Relaxed structures from a DFT study of interstitial C near the interface of Al2O3 on 4H-SiC(0001)

They can include metastable forms and reference structures, such as a clean host or a free molecule. Learned potentials proposed many of the starting structures, and made any amorphous part.

A periodic cell (Al50C76H4O81Si75), relaxed in r2SCAN:
286
Lattice="11.0974 0 0 -0.4268 11.0892 0 0.2194 0.2714 24.2736" pbc="T T T"
C 8.156 0.778 0.115
C 5.584 9.616 0.142
C 10.296 3.046 0.236
C 7.296 3.725 0.216
C 4.266 4.393 0.183
C 6.456 6.633 0.214
C 0.444 8.17 0.207
C 8.675 8.888 0.25
C 2.554 10.492 0.175
C 0.029 0.071 0.285
C 5.163 1.49 0.303
C 3.469 7.363 0.271
C 2.183 2.325 0.368
C 1.264 5.189 0.372
C 9.446 5.954 0.423
Si 6.468 0.234 0.793
Si 8.579 2.492 0.795
Si 5.598 3.23 0.84
Si 4.758 6.092 0.815
Si 6.871 8.388 0.761
Si 3.884 9.194 0.776
Si 0.867 9.886 0.836
Si 8.977 10.662 0.847
Si 3.468 1.052 0.936
Si 0.437 1.814 0.888
Si 7.713 5.43 0.892
Si 1.681 6.954 0.857
Si 2.619 4.021 1.006
Si 9.904 7.673 0.984
Si 10.677 4.706 1.055
C 6.457 0.273 2.715
C 8.584 2.498 2.728
C 5.593 3.242 2.749
C 4.741 6.184 2.724
C 6.897 8.417 2.694
C 3.871 9.177 2.701
C 0.907 9.907 2.742
C 9.009 10.646 2.747
C 3.457 1.034 2.793
C 0.477 1.782 2.779
C 2.606 4.001 2.848
C 7.723 5.449 2.784
C 1.751 6.94 2.755
C 9.874 7.684 2.836
C 10.706 4.717 2.883
Si 5.173 7.931 3.328
Si 1.747 0.536 3.4
Si 9.855 1.28 3.391
Si 6.879 2 3.364
Si 3.903 2.759 3.424
Si 8.984 4.212 3.432
Si 6.019 4.964 3.398
Si 3.044 5.731 3.417
Si 8.148 7.184 3.398
Si 2.183 8.675 3.378
Si 10.293 9.423 3.4
Si 7.303 10.139 3.366
Si 4.327 10.878 3.375
Si 0.899 3.488 3.46
Si 0.052 6.456 3.452
C 1.754 0.536 5.293
C 9.863 1.282 5.292
C 6.875 2.008 5.274
C 3.896 2.755 5.309
C 0.905 3.491 5.334
C 9 4.226 5.318
C 6.018 4.974 5.293
C 3.039 5.723 5.306
C 0.055 6.454 5.328
C 8.152 7.193 5.294
C 5.169 7.933 5.251
C 2.184 8.669 5.282
C 10.296 9.422 5.293
C 7.304 10.142 5.271
C 4.318 10.883 5.275
Si 6.451 0.282 5.905
Si 3.465 1.025 5.915
Si 0.475 1.763 5.932
Si 8.574 2.502 5.927
Si 5.607 3.248 5.919
Si 2.616 3.991 5.934
Si 10.715 4.724 5.943
Si 7.725 5.469 5.925
Si 4.748 6.215 5.918
Si 1.762 6.95 5.938
Si 9.862 7.695 5.921
Si 6.871 8.424 5.911
Si 3.893 9.161 5.908
Si 0.907 9.9 5.92
Si 9.007 10.645 5.913
C 6.444 0.282 7.797
C 3.466 1.031 7.802
C 0.481 1.764 7.816
C 8.572 2.506 7.817
C 5.611 3.257 7.807
C 2.618 3.991 7.819
C 10.718 4.725 7.825
C 7.736 5.478 7.807
C 4.75 6.216 7.812
C 1.762 6.942 7.824
C 9.865 7.697 7.801
C 6.87 8.425 7.806
C 3.889 9.164 7.811
C 0.911 9.894 7.809
C 9.006 10.648 7.801
Si 8.139 0.776 8.441
Si 5.177 1.527 8.426
Si 2.194 2.264 8.442
Si 10.285 2.991 8.439
Si 4.329 4.487 8.438
Si 9.441 5.978 8.444
Si 0.476 8.169 8.449
Si 8.577 8.922 8.44
Si 2.612 10.402 8.45
Si 10.724 11.121 8.432
Si 7.314 3.768 8.454
Si 1.332 5.215 8.455
Si 6.461 6.7 8.459
Si 3.467 7.443 8.455
Si 5.594 9.65 8.462
C 8.118 0.773 10.343
C 5.178 1.543 10.301
C 10.273 2.98 10.323
C 4.33 4.482 10.334
C 9.46 5.996 10.316
C 6.469 6.697 10.35
C 0.487 8.159 10.347
C 8.575 8.932 10.322
C 10.729 11.11 10.318
C 2.2 2.273 10.352
C 7.325 3.792 10.369
C 1.332 5.2 10.361
C 3.459 7.44 10.359
C 5.583 9.644 10.377
C 2.612 10.418 10.36
Si 0.478 1.755 10.905
Si 8.554 2.498 10.902
Si 5.626 3.262 10.919
Si 2.626 3.996 10.943
Si 10.694 4.723 10.944
Si 9.001 10.651 10.915
Si 6.402 0.284 10.992
Si 3.488 1.061 10.963
Si 7.792 5.534 11.039
Si 4.765 6.212 10.951
Si 1.755 6.913 10.968
Si 9.863 7.717 10.964
Si 6.878 8.415 11.008
Si 3.874 9.161 10.975
Si 0.908 9.879 10.955
H 0.516 1.702 12.38
H 4.729 6.184 12.443
O 10.592 4.68 12.529
O 6.17 0.325 12.624
O 3.625 1.161 12.643
O 8.425 2.451 12.563
O 5.618 3.199 12.592
O 2.772 4.013 12.623
O 1.846 6.87 12.635
O 9.766 7.897 12.619
O 6.926 8.283 12.609
O 3.726 9.264 12.64
O 0.893 9.69 12.605
O 9.096 10.742 12.553
O 8.02 5.693 12.674
Al 4.028 2.927 13.55
Al 4.237 10.857 13.51
Al 8.134 7.431 13.571
Al 9.349 4.137 13.654
Al 2.049 8.505 13.675
Al 10.188 9.451 13.689
Al 9.574 1.059 13.763
Al 6.91 2.383 13.761
Al 2.554 5.448 13.913
O 10.329 2.642 14.117
O 10.478 11.13 14.451
O 7.964 1.047 14.606
O 5.131 1.958 14.629
O 7.737 3.789 14.599
O 8.741 8.899 14.624
O 3.948 4.436 14.693
O 2.868 7.113 14.74
O 2.744 10.171 14.671
O 0.518 8.812 14.791
O 2.024 1.667 14.919
O 1.271 4.569 14.941
Al 1.092 11.038 14.924
Al 0.706 2.811 15.047
O 9.756 5.255 15.048
O 7.621 6.841 15.249
O 5.133 10.538 15.211
Al 7.926 5.157 15.742
Al 6.703 11.23 15.81
Al 0.141 5.523 15.945
Al 3.837 9.626 16.146
Al 4.737 1.355 16.242
Al 8.17 8.409 16.232
Al 4.438 4.415 16.381
Al 2.857 7.18 16.503
O 10.929 2.383 16.605
O 0.977 6.917 16.637
Al 0.398 8.653 16.609
O 0.615 10.649 16.683
O 6.214 4.4 16.754
O 4.549 7.991 16.797
O 6.387 1.42 16.898
O 7.429 10.05 16.877
O 3.99 2.792 17.034
O 2.343 8.896 16.971
O 9.739 8.503 17.18
O 3.541 11.099 17.207
O 8.865 5.101 17.33
O 3.239 5.537 17.251
Al 0.223 0.952 17.544
O 0.323 4.699 17.57
Al 6.822 2.979 17.722
Al 10.004 3.582 17.706
O 7.292 7.492 17.727
O 8.509 2.634 18.042
Al 1.902 10.431 18.045
Al 5.603 7.794 18.227
O 1.813 1.152 18.366
Al 1.848 5.133 18.352
Al 8.65 6.526 18.373
Al 3.237 2.192 18.501
O 9.676 11.21 18.554
O 0.643 9.089 18.719
Al 7.157 10.296 18.663
O 5.532 9.548 18.765
Al 9.905 9.146 19.009
O 10.594 2.626 19.184
O 2.328 3.578 19.17
O 4.651 1.452 19.339
Al 9.117 1.47 19.369
O 6.202 3.538 19.388
O 9.856 7.275 19.436
Al 4.419 10.769 19.407
O 7.39 0.791 19.49
O 5.326 6.498 19.532
O 8.183 9.286 19.625
O 2.714 10.403 19.644
O 1.556 6.281 19.688
O 8.126 5.576 19.782
Al 1.538 8.074 19.902
Al 6.457 5.197 19.964
Al 0.968 2.822 20.062
O 3.307 8.127 20.261
Al 5.84 2.165 20.509
Al 9.416 6.302 20.936
O 10.201 9.744 20.942
O 1.456 1.394 21.025
Al 4.269 6.956 21.111
O 9.574 1.209 21.185
O 0.618 4.096 21.209
O 4.669 10.613 21.189
Al 2.982 9.728 21.343
Al 1.47 5.677 21.449
Al 8.505 9.202 21.43
Al 11.098 0.311 21.49
O 3.337 5.373 21.489
O 1.376 8.956 21.49
O 4.376 2.615 21.606
O 11.03 6.827 21.716
O 8.281 7.412 21.742
O 7.161 2.361 21.798
O 6.425 5.177 21.799
O 5.723 7.947 21.761
O 9.224 4.692 22.024
O 7.266 10.369 21.979
Al 2.91 1.554 22.102
Al 8.219 0.953 22.369
Al 5.638 9.689 22.397
Al 7.626 3.981 22.524
Al 6.831 6.839 22.542
Al 0.019 8.498 22.546
Al 3.913 4.101 22.613
Al 10.79 4.141 22.746
O 3.714 8.97 22.789
O 2.713 11.112 22.928
O 0.339 0.396 23.137
C 3.674 7.697 23.116
O 9.399 9.149 23.115
O 2.542 2.898 23.174
O 1.172 5.231 23.229
H 5.361 1.758 23.483
H 9.717 6.268 23.61

A periodic cell (Al50C76H4O81Si75), relaxed in r2SCAN:
286
Lattice="11.0974 0 0 -0.4268 11.0892 0 0.2194 0.2714 24.2736" pbc="T T T"
C 8.171 0.793 0.107
C 5.65 9.69 0.142
C 10.267 3.028 0.233
C 7.28 3.726 0.22
C 4.265 4.316 0.224
C 6.401 6.639 0.205
C 0.441 8.158 0.218
C 8.667 8.882 0.247
C 2.534 10.577 0.163
C 0.029 0.061 0.285
C 5.168 1.486 0.317
C 2.156 2.338 0.368
C 1.187 5.119 0.408
C 9.413 5.952 0.429
Si 6.509 0.274 0.8
Si 8.57 2.495 0.795
Si 4.684 6.047 0.771
Si 1.643 6.869 0.831
Si 6.862 8.391 0.759
Si 3.966 9.453 0.833
Si 0.869 9.878 0.838
Si 8.975 10.659 0.842
Si 3.454 1.107 0.941
Si 0.419 1.809 0.888
Si 5.598 3.21 0.867
Si 7.676 5.44 0.892
Si 2.591 4.012 1.026
Si 9.896 7.669 0.987
Si 10.621 4.676 1.067
C 6.457 0.283 2.724
C 8.572 2.5 2.733
C 4.716 6.186 2.708
C 6.887 8.419 2.69
C 3.864 9.186 2.696
C 0.901 9.91 2.74
C 9.002 10.647 2.745
C 3.448 1.041 2.797
C 0.466 1.782 2.78
C 5.588 3.239 2.769
C 7.703 5.453 2.785
C 1.729 6.934 2.752
C 9.86 7.684 2.838
C 2.591 3.998 2.864
C 10.682 4.713 2.894
Si 5.164 7.922 3.313
Si 1.737 0.537 3.402
Si 9.845 1.282 3.393
Si 6.874 2.005 3.381
Si 3.894 2.766 3.436
Si 8.963 4.214 3.439
Si 5.998 4.971 3.397
Si 3.025 5.736 3.415
Si 8.136 7.185 3.398
Si 2.165 8.666 3.362
Si 10.284 9.422 3.398
Si 7.297 10.139 3.368
Si 4.325 10.896 3.388
Si 0.882 3.488 3.466
Si 0.039 6.455 3.453
C 5.158 7.934 5.242
C 1.746 0.537 5.295
C 9.853 1.283 5.295
C 6.868 2.009 5.287
C 3.887 2.756 5.318
C 0.893 3.491 5.34
C 8.985 4.227 5.325
C 6.005 4.977 5.295
C 3.028 5.723 5.308
C 0.042 6.454 5.332
C 8.141 7.193 5.295
C 2.178 8.669 5.273
C 10.288 9.423 5.292
C 7.296 10.142 5.273
C 4.31 10.886 5.281
Si 6.446 0.283 5.911
Si 3.455 1.028 5.92
Si 0.466 1.764 5.934
Si 8.566 2.503 5.934
Si 5.598 3.251 5.925
Si 2.605 3.994 5.937
Si 10.703 4.725 5.946
Si 7.712 5.471 5.928
Si 4.736 6.217 5.917
Si 1.752 6.95 5.935
Si 9.852 7.695 5.921
Si 6.86 8.424 5.909
Si 3.884 9.16 5.905
Si 0.9 9.899 5.916
Si 8.999 10.646 5.914
C 6.437 0.282 7.802
C 3.459 1.031 7.806
C 0.475 1.764 7.819
C 8.566 2.506 7.823
C 5.604 3.258 7.812
C 2.611 3.992 7.823
C 10.71 4.726 7.828
C 7.728 5.479 7.81
C 4.742 6.218 7.813
C 1.754 6.943 7.823
C 9.857 7.698 7.802
C 6.861 8.426 7.806
C 3.882 9.165 7.809
C 0.905 9.893 7.807
C 8.999 10.648 7.803
Si 8.134 0.777 8.445
Si 5.171 1.528 8.429
Si 2.187 2.265 8.445
Si 10.279 2.991 8.441
Si 4.322 4.489 8.44
Si 9.433 5.979 8.445
Si 0.469 8.169 8.447
Si 8.569 8.923 8.44
Si 2.606 10.402 8.45
Si 10.718 11.121 8.432
Si 7.308 3.769 8.458
Si 1.325 5.217 8.456
Si 6.453 6.701 8.46
Si 3.459 7.444 8.454
Si 5.587 9.65 8.463
C 8.114 0.773 10.347
C 5.174 1.544 10.305
C 10.27 2.98 10.325
C 4.326 4.483 10.338
C 9.455 5.996 10.317
C 0.483 8.159 10.345
C 8.57 8.932 10.323
C 10.725 11.109 10.317
C 2.196 2.273 10.356
C 7.321 3.792 10.373
C 1.328 5.201 10.362
C 6.464 6.698 10.352
C 3.453 7.441 10.359
C 5.578 9.644 10.379
C 2.607 10.418 10.362
Si 0.474 1.754 10.906
Si 8.551 2.499 10.904
Si 5.622 3.262 10.922
Si 2.622 3.997 10.945
Si 10.691 4.724 10.944
Si 8.998 10.651 10.916
Si 6.398 0.284 10.993
Si 3.484 1.062 10.965
Si 7.787 5.535 11.04
Si 4.76 6.214 10.952
Si 1.75 6.914 10.967
Si 9.859 7.717 10.961
Si 6.874 8.416 11.01
Si 3.868 9.162 10.976
Si 0.904 9.878 10.953
H 0.511 1.698 12.381
H 4.723 6.186 12.445
O 10.594 4.678 12.529
O 6.169 0.326 12.626
O 3.623 1.16 12.645
O 8.429 2.455 12.566
O 5.618 3.198 12.597
O 2.772 4.013 12.627
O 1.843 6.871 12.634
O 9.769 7.896 12.617
O 6.928 8.286 12.611
O 3.72 9.264 12.642
O 0.889 9.688 12.605
O 9.102 10.742 12.554
O 8.018 5.696 12.674
Al 4.237 10.86 13.512
Al 4.027 2.924 13.555
Al 8.141 7.431 13.566
Al 9.355 4.13 13.655
Al 2.053 8.5 13.671
Al 10.202 9.45 13.683
Al 9.581 1.055 13.766
Al 6.915 2.384 13.763
Al 2.557 5.444 13.914
O 10.335 2.637 14.123
O 10.488 11.128 14.454
O 7.97 1.045 14.605
O 5.131 1.954 14.634
O 7.744 3.788 14.603
O 8.756 8.902 14.62
O 3.951 4.432 14.701
O 2.871 7.107 14.735
O 2.751 10.176 14.675
O 0.53 8.809 14.793
O 2.032 1.668 14.924
O 1.277 4.567 14.947
Al 1.101 11.039 14.927
O 9.768 5.252 15.045
Al 0.713 2.811 15.052
O 7.636 6.842 15.244
O 5.138 10.539 15.213
Al 7.944 5.159 15.74
Al 6.712 11.224 15.809
Al 0.149 5.52 15.953
Al 3.843 9.627 16.143
Al 4.744 1.35 16.248
Al 8.196 8.41 16.224
Al 4.448 4.412 16.388
Al 2.866 7.176 16.496
O 10.943 2.386 16.614
O 0.989 6.915 16.642
Al 0.415 8.653 16.612
O 0.631 10.647 16.686
O 6.225 4.397 16.759
O 4.568 7.99 16.756
O 6.395 1.413 16.897
O 7.444 10.045 16.873
O 4.004 2.788 17.047
O 2.361 8.89 16.979
O 9.758 8.489 17.185
O 3.556 11.09 17.224
O 8.891 5.11 17.325
O 3.25 5.541 17.262
Al 0.24 0.952 17.545
O 0.336 4.702 17.583
Al 6.835 2.966 17.714
Al 10.016 3.585 17.715
O 7.332 7.496 17.709
O 8.522 2.635 18.036
Al 1.913 10.434 18.058
Al 5.644 7.803 18.157
O 1.828 1.156 18.365
Al 1.856 5.145 18.369
Al 8.698 6.543 18.364
Al 3.246 2.196 18.514
O 9.703 11.208 18.56
O 0.657 9.094 18.716
Al 7.172 10.286 18.662
O 5.543 9.536 18.752
Al 9.927 9.152 19.021
O 10.596 2.635 19.199
O 2.344 3.588 19.183
O 4.651 1.442 19.362
Al 9.126 1.464 19.366
O 6.213 3.525 19.378
O 5.375 6.466 19.433
Al 4.415 10.748 19.413
O 7.418 0.774 19.472
O 9.884 7.284 19.454
O 8.203 9.279 19.626
O 1.576 6.294 19.712
O 2.702 10.405 19.674
O 8.165 5.576 19.764
Al 6.508 5.175 19.934
Al 1.573 8.089 19.887
Al 0.969 2.849 20.073
O 3.343 8.144 20.203
Al 5.807 2.195 20.527
Al 9.422 6.299 20.948
Al 4.364 6.956 20.896
O 10.226 9.741 20.95
O 1.448 1.412 21.027
O 9.565 1.198 21.189
O 0.638 4.131 21.21
O 4.675 10.579 21.184
Al 8.517 9.188 21.434
Al 2.998 9.713 21.398
Al 11.096 0.318 21.493
O 3.389 5.524 21.545
Al 1.473 5.732 21.506
O 1.412 8.9 21.505
O 4.348 2.673 21.598
O 8.264 7.4 21.744
O 5.69 7.874 21.726
O 7.14 2.343 21.799
O 6.435 5.152 21.766
O 11.014 6.819 21.753
O 9.219 4.672 22.02
O 7.257 10.336 21.974
Al 2.9 1.58 22.099
Al 8.201 0.929 22.361
Al 5.621 9.65 22.396
Al 7.623 3.962 22.528
Al 6.81 6.809 22.537
Al 3.907 4.164 22.64
Al 0.03 8.49 22.561
Al 10.787 4.129 22.744
O 3.813 8.865 22.751
O 2.723 11.118 22.912
O 0.36 0.391 23.136
O 9.4 9.145 23.113
O 2.534 2.913 23.18
O 1.148 5.19 23.253
H 5.369 1.775 23.496
H 9.697 6.257 23.616
C 3.745 8.38 23.978
C 3.45 7.087 24.191

A periodic cell (Al50C76H4O81Si75, charge +1, net moment 1 μB), relaxed in r2SCAN:
286
Lattice="11.0974 0 0 -0.4268 11.0892 0 0.2194 0.2714 24.2736" pbc="T T T"
C 8.165 0.763 0.114
C 5.559 9.601 0.136
C 10.312 3.036 0.204
C 7.306 3.725 0.217
C 4.282 4.411 0.195
C 6.458 6.631 0.221
C 5.174 1.499 0.322
C 0.445 8.209 0.261
C 8.647 8.878 0.267
C 2.586 10.492 0.267
C -0.362 11.09 0.268
C 2.216 2.326 0.358
C 1.274 5.196 0.371
C 9.457 5.957 0.412
C 3.455 7.403 0.397
Si 6.469 0.235 0.8
Si 0.464 1.798 0.821
Si 8.592 2.488 0.789
Si 4.772 6.097 0.846
Si 6.859 8.38 0.782
Si 5.611 3.237 0.859
Si 7.725 5.429 0.897
Si 1.636 6.954 0.919
Si 3.914 9.235 0.888
Si 0.914 9.888 0.947
Si 8.982 10.648 0.853
Si 3.49 1.06 0.99
Si 2.629 4.025 1.009
Si 10.685 4.699 1.044
Si 9.896 7.673 0.996
C 6.463 0.268 2.721
C 0.487 1.76 2.736
C 8.594 2.494 2.72
C 4.745 6.187 2.744
C 6.893 8.416 2.707
C 9.019 10.64 2.747
C 3.473 1.048 2.835
C 5.603 3.246 2.76
C 2.613 4.003 2.85
C 7.731 5.45 2.785
C 1.742 6.941 2.795
C 9.875 7.682 2.846
C 3.881 9.18 2.765
C 0.92 9.907 2.81
C 10.71 4.711 2.874
Si 1.76 0.544 3.429
Si 9.867 1.276 3.385
Si 6.889 2 3.37
Si 3.913 2.769 3.448
Si 0.903 3.477 3.447
Si 8.99 4.208 3.433
Si 6.028 4.965 3.413
Si 3.044 5.728 3.437
Si 8.151 7.183 3.41
Si 5.183 7.927 3.369
Si 2.188 8.671 3.431
Si 10.295 9.418 3.428
Si 7.309 10.137 3.378
Si 4.338 10.892 3.417
Si 0.045 6.448 3.473
C 1.76 0.542 5.313
C 9.873 1.282 5.287
C 6.883 2.008 5.278
C 3.904 2.762 5.325
C 0.91 3.485 5.325
C 9.005 4.225 5.317
C 6.025 4.976 5.302
C 3.043 5.723 5.32
C 0.056 6.451 5.342
C 8.156 7.194 5.301
C 5.175 7.933 5.276
C 2.191 8.668 5.315
C 10.299 9.421 5.311
C 7.311 10.143 5.279
C 4.326 10.887 5.303
Si 6.461 0.285 5.921
Si 3.471 1.032 5.936
Si 0.479 1.765 5.943
Si 8.582 2.501 5.929
Si 5.616 3.25 5.931
Si 2.619 3.991 5.944
Si 10.719 4.719 5.948
Si 7.732 5.469 5.933
Si 4.753 6.213 5.935
Si 9.865 7.694 5.937
Si 6.879 8.425 5.927
Si 3.9 9.163 5.936
Si 0.911 9.903 5.941
Si 9.012 10.648 5.924
Si 1.765 6.947 5.957
C 6.451 0.284 7.808
C 3.471 1.034 7.818
C 0.485 1.767 7.824
C 8.58 2.506 7.818
C 5.618 3.258 7.814
C 2.62 3.992 7.826
C 10.724 4.724 7.829
C 7.743 5.479 7.81
C 4.755 6.217 7.822
C 1.765 6.943 7.837
C 9.87 7.699 7.811
C 6.876 8.428 7.815
C 3.894 9.167 7.829
C 0.916 9.897 7.824
C 9.011 10.652 7.809
Si 5.183 1.53 8.438
Si 10.29 2.992 8.445
Si 4.334 4.488 8.444
Si 9.447 5.979 8.449
Si 8.582 8.925 8.449
Si 10.728 11.125 8.443
Si 8.144 0.78 8.45
Si 2.198 2.267 8.454
Si 7.322 3.769 8.456
Si 1.337 5.216 8.463
Si 6.467 6.7 8.465
Si 3.472 7.443 8.468
Si 0.48 8.171 8.461
Si 5.6 9.652 8.473
Si 2.617 10.406 8.467
C 5.184 1.546 10.312
C 10.278 2.983 10.328
C 4.335 4.485 10.336
C 9.466 5.999 10.318
C 8.579 8.936 10.328
C 10.732 11.114 10.326
C 8.12 0.777 10.35
C 2.203 2.277 10.364
C 7.334 3.795 10.364
C 1.339 5.204 10.364
C 6.475 6.697 10.353
C 3.463 7.44 10.368
C 0.491 8.162 10.357
C 5.586 9.645 10.382
C 2.615 10.424 10.377
Si 0.482 1.759 10.914
Si 8.558 2.503 10.903
Si 5.636 3.268 10.912
Si 2.631 4.001 10.949
Si 10.704 4.728 10.943
Si 9.003 10.656 10.917
Si 6.404 0.283 11.001
Si 3.493 1.071 10.977
Si 7.799 5.535 11.035
Si 4.771 6.213 10.957
Si 1.758 6.916 10.975
Si 9.866 7.72 10.969
Si 6.88 8.417 11.009
Si 3.876 9.161 10.983
Si 0.909 9.883 10.966
H 0.517 1.704 12.389
H 4.738 6.183 12.449
O 10.615 4.69 12.527
O 6.159 0.306 12.63
O 8.431 2.466 12.565
O 5.641 3.225 12.584
O 2.783 4.026 12.628
O 1.845 6.875 12.643
O 9.761 7.903 12.625
O 6.92 8.279 12.608
O 3.721 9.261 12.647
O 0.881 9.694 12.617
O 9.092 10.751 12.555
O 3.635 1.179 12.661
O 8.033 5.687 12.671
Al 4.066 2.975 13.543
Al 4.216 10.851 13.492
Al 9.358 4.16 13.639
Al 8.136 7.43 13.556
Al 2.027 8.506 13.687
Al 10.167 9.471 13.684
Al 9.57 1.083 13.753
Al 6.92 2.425 13.772
Al 2.551 5.465 13.918
O 10.332 2.66 14.113
O 10.457 11.145 14.458
O 7.962 1.071 14.598
O 5.175 2.038 14.64
O 7.759 3.81 14.608
O 8.715 8.922 14.614
O 3.961 4.47 14.689
O 2.717 10.169 14.665
O 2.832 7.126 14.761
O 0.483 8.832 14.806
O 1.277 4.571 14.943
Al 1.064 11.032 14.935
O 2.005 1.654 14.967
Al 0.706 2.819 15.044
O 9.765 5.295 15.014
O 7.601 6.854 15.232
O 5.083 10.616 15.233
Al 7.955 5.185 15.732
Al 6.7 11.252 15.789
Al 0.14 5.522 15.939
Al 4.752 1.349 16.209
Al 8.11 8.419 16.192
Al 3.778 9.668 16.151
Al 4.465 4.427 16.371
Al 2.833 7.201 16.526
O 10.904 2.41 16.604
Al 0.362 8.638 16.614
O 0.944 6.921 16.651
O 0.558 10.661 16.704
O 6.247 4.423 16.75
O 4.523 8.046 16.773
O 6.4 1.416 16.911
O 7.429 10.084 16.867
O 4.031 2.797 17.027
O 2.293 8.914 16.963
O 3.267 5.551 17.242
O 9.664 8.43 17.186
O 3.474 11.152 17.201
O 8.943 5.182 17.304
Al 0.218 0.995 17.532
O 0.368 4.683 17.563
Al 6.836 2.986 17.682
Al 10.027 3.62 17.719
O 7.292 7.534 17.702
O 8.524 2.69 18.058
Al 1.824 10.365 18.059
Al 5.6 7.837 18.17
Al 1.902 5.09 18.335
Al 8.754 6.668 18.291
O 1.761 1.174 18.43
Al 3.267 2.129 18.457
O 9.641 11.252 18.543
Al 7.118 10.366 18.643
O 0.518 9.092 18.706
O 5.526 9.592 18.735
Al 9.821 9.372 18.907
O 10.615 2.636 19.212
O 2.407 3.548 19.16
O 4.668 1.423 19.362
Al 9.113 1.542 19.393
O 6.26 3.529 19.363
O 5.474 6.44 19.414
Al 4.369 10.742 19.424
O 7.399 0.845 19.527
O 9.932 7.394 19.479
O 8.155 9.338 19.601
O 2.667 10.392 19.591
O 8.252 5.625 19.691
O 1.564 6.207 19.658
Al 6.607 5.169 19.893
Al 1.049 2.768 20.032
Al 0.59 7.717 20.003
O 3.447 8.016 20.061
Al 5.886 2.17 20.474
Al 4.402 6.859 20.802
Al 9.384 6.25 20.962
Al 2.882 9.354 21.004
O 10.155 9.837 20.962
O 1.483 1.378 21.111
O 9.577 1.262 21.244
O 0.733 4.006 21.239
O 4.54 10.443 21.188
Al 1.536 5.629 21.421
O 1.242 8.792 21.379
Al 8.478 9.194 21.414
Al 11.102 0.393 21.472
O 3.438 5.474 21.548
O -0.039 6.646 21.497
O 4.432 2.621 21.6
O 6.491 5.156 21.735
O 8.206 7.402 21.676
O 7.165 2.348 21.807
O 5.552 7.832 21.864
O 9.231 4.659 22.01
O 7.204 10.345 21.958
Al 3.015 1.504 22.139
Al 8.183 0.93 22.376
Al 5.577 9.649 22.389
Al 7.642 3.956 22.532
Al 6.795 6.803 22.548
Al 3.971 4.102 22.619
Al 10.829 4.154 22.713
O 3.409 8.852 22.694
Al 0.038 9.062 22.703
O 9.308 9.091 23.119
O -0.02 10.976 23.094
O 2.756 11.174 23.113
O 2.617 2.895 23.174
O 1.189 5.267 23.223
C 3.354 7.801 23.339
H 5.354 1.769 23.503
H 9.744 6.301 23.6
